Simulation summary

[r²SCAN+rVV10] low-cristobalite SiO2 (101) facet terminated by single silanols at 4.9/nm², surface O atom (bonded to Si, and to Al of the adsorbate; 0.3 Å below the adsorbate-free surface's top heavy atom) beside the adsorbed product of the step O-AlMe(OiPr)* + H2O → O-Al(OH)(OiPr)* + CH4 (earlier: AlMe2(OiPr) monomer binds at O-H and loses Me as CH4), θ = 0.61 nm⁻² (remark: the product may have lower forms): d_O-Si = 1.59 Å, surface–adsorbate O–Al bond length = 1.72 Å